DFT results

According to PBEsol, the band of the Ge-H stretch of GeH bonded to Ge and two Si (one mode per cell) at the reacting site after the step PH3(g) → PH2* + H* (at two bonded surface atoms (bare Ge and bare Ge)) on otherwise hydrogen-covered silicon (110) face (1.3 nm² cell) (remark: not checked against measurements; the product may have lower forms) has a surface-normal component of the infrared intensity per cell of 8.6 km/mol.
At the PBEsol ΔSCF on HSE06+D3(BJ) geometries level, an O atom (bonded to 2 Hf at 1.94 to 1.97 Å with an angle of 110°; 3.3 Å from the defect's centre; 1.3 Å into the amorphous HfO2 from the interface) at an O vacancy (charge 0; 4.2 Å into the amorphous HfO2 from the interface) in a stack of a-HfO<sub>2</sub>/ML-WSe<sub>2</sub> (remark: atoms' shifts narrowly missed their lab check; one small model of the interface) shows an O 1s BE shift (reference: mean peak position inside the amorphous HfO<sub>2</sub>, defect absent) of -1.27 eV, an initial-state contribution to the O 1s core-level shift relative to the mean line position inside defect-free amorphous HfO<sub>2</sub> of -1.10 eV and a total minus initial-state O 1s BE shift, both measured from the mean line inside the amorphous HfO<sub>2</sub> with the defect absent of -0.17 eV.